Q: What does r2SCAN give for FePt4 (No. 87)?
A: The G-modulus is 76 GPa and the Young's modulus (Y) is 208 GPa.